Calculated properties

## 4H-Ge (P63/mmc), (0001) surface, 13.3 Å film, hydrogen-capped
r2SCAN meta-GGA results
remark: doubtful: it includes the strain energy of another functional's geometry
γ (relative to bulk and molecular H2): 0.265 J m-2

## 3C-SiC (110) surface (#216), 4.6 Å film with H-terminated surfaces
GGA-PBE results
γ (relative to bulk and molecular H2): -0.095 J m-2